Simulation summary

Within r²SCAN, Ti3PS3 in No. 214 is found to have a field gradient Vzz (S) of 3.20 ×10²¹ V/m², a field gradient's asymmetry (S) of 0.28, a quadrupole coupling size (S) of 5.37 MHz and a highest NQR line (S) of 2.72 MHz. Within r²SCAN, ZrZnAl in Imma is found to have a states at the Fermi level per eV per atom of its element (Zr 4d) of 0.99, a states at the Fermi level per eV per atom of its element (Zn 3d) of 0.016 and a states at the Fermi level per eV per atom of its element (Al 3p) of 0.20. Within r2SCAN+rVV10, TlMnPuS3 in No. 11 is found to have a sizes of spin moments (with spin-orbit coupling, Mn) of 3.94 μB and a sizes of spin moments (with spin-orbit coupling, Pu) of 4.46 μB. CsKCd2P2 in P-3m1 was studied in r2SCAN+rVV10 shifted to the HSE06 gap, where its calculated onset above band gap equals 0.02 eV, its onset of direct absorption at 10 per μm equals 1.84 eV, its direct absorption at 589 nm equals 11 per μm and its efficiency of an ideal solar cell 0.5 μm thick by direct absorption equals 31.6 %.